{"formula": "BaSr2O3", "sg": "Immm, orthorhombic", "xc": "DFT-r2SCAN", "formation energy per atom [eV per atom]": -2.88}